Simulation summary

Q: What does DFT-LDA give for Bi2AsSe (space group R-3m)?
A: The electronic DOS in a window of about ±0.4 eV centered on the Fermi energy is 0.518 states/eV per atom.

Q: What does DFT (PBEsol) give for a neutral Ca vacancy in CaNi4Sb2 (space group P42/mnm) (28-atom cell)?
A: The electronic DOS in a window of about ±0.4 eV centered on the Fermi energy is 0.834 states/eV per atom.